{"formula": "unsupported 6-cation-layer ZrO2 (110) slab cleaved from the tetragonal P42/nmc phase", "case": "Miller indices referred to a 3.6 × 3.6 × 5.2 Å cell, 1×2 surface cell, clean surfaces, symmetry-constrained", "xc": "r²SCAN+rVV10", "remark": "not checked against measurements; keeps its phase only while its symmetry is held", "effective coordination number (ECoN) of cation layer 1, counted from the surface (average of the two surfaces)": 5.3, "effective coordination number (ECoN) of cation layer 2, counted from the surface (average of the two surfaces)": 6.2, "effective coordination number (ECoN) of cation layer 3, counted from the surface (average of the two surfaces)": 6.8}
{"formula": "freestanding HfO2 membrane with (101) faces and 8 cation layers, derived from the polar oIII polymorph (Pca2_1)", "case": "spontaneous polarization along c, positive termination takes up 2 OH⁻ and negative termination 2 H⁺, both per 36 Å²", "xc": "r²SCAN+rVV10", "remark": "not checked against measurements", "cation layer 1 effective coordination number (layers numbered from the +P face)": 5.2, "cation layer 2 effective coordination number (layers numbered from the +P face)": 6.2, "cation layer 3 effective coordination number (layers numbered from the +P face)": 6.9, "cation layer 4 effective coordination number (layers numbered from the +P face)": 6.8, "cation layer 5 effective coordination number (layers numbered from the +P face)": 6.8, "cation layer 6 effective coordination number (layers numbered from the +P face)": 6.9}